DFT results

| formula | space group | system | theory | result |
|---|---|---|---|---|
| Zn₃Al | C2/m | biaxial ε_∥ = -2%, (010) plane | PBEsol | average DOS within approximately ±0.2 eV of the Fermi level 0.276 states/eV per atom; ⟨v_F⟩ 13.48 10⁵ m/s |
| Ru₂Cu₂Co | Immm | in the Ru₂Rh₂Co lattice | HSE06 | average DOS within approximately ±0.2 eV of the Fermi level 0.324 states/eV per atom; spin polarization P close to the Fermi level -11.13 %; largest single-site spin moment (m_max) 2.260 μ_B |